Simulation summary

vacuum-separated ZrO2 (112) slab containing 8 cation planes and constructed from the tetragonal structure (space group P42/nmc), hkl relative to a 3.6 Å × 3.6 Å × 5.2 Å cell, unpassivated by r2SCAN+rVV10 (remark: not checked against measurements; it may have no barrier to the lower form; only metastable) → transverse surface stress (90° to the 5.08 Å cell axis, tensile > 0) 5.08 N/m, unsigned shear surface stress along the cell's 5.08 Å side 0.03 N/m